First-principles data

formula; space group; functional; largest atomic moment [μB]; magnetisation [T]; lead of parallel spins over the best other order [meV per magnetic atom]
nickel trifluoride (NiF3); P312; r2SCAN meta-GGA; 1.73; 0.23; 0.0